Q: What does r²SCAN with hybrid band edges give for the interface between Si0.8Al0.2O1.9 and 1L-WSe2 (remark: a learned potential made the glass; this method failed its lab check)?
A: The conduction band discontinuity ΔE_c (positive if higher in Si0.8Al0.2O1.9) is 1.92 eV and the valence band discontinuity ΔE_v (positive if higher in WSe2) is 5.294 eV.